DFT results

Q: What does HSE06 hybrid DFT give for C replacing Al (CAl) in alpha-aluminum(III) oxide (charge +2, spin 1/2, about C1 symmetry, nucleus: Al with 6 O at 1.86 to 2.02 Å, 2.02 Å from the atom with the most spin) (remark: the isotropic part lacks core polarization)?
A: The ²⁷Al isotropic hyperfine coupling constant is -10.7 MHz and the ²⁷Al dipolar hyperfine coupling b (A∥ = a_iso + 2b) is 0.92 MHz.

Task: estimate the DD-PBE0 on HSE06 geometries result for C replacing N (CN) in AlN (aluminium nitride) (charge 0, spin 1/2, about Cs symmetry, nucleus: Al with 3 N at 1.87 to 1.92 Å and 1 C at 1.95 Å, 1.95 Å from the atom with the most spin, mean of 2 alike) (remark: the isotropic part lacks core polarization).
Answer: ²⁷Al isotropic hyperfine coupling constant -6.10 MHz and ²⁷Al dipolar hyperfine coupling b (A∥ = a_iso + 2b) 5.62 MHz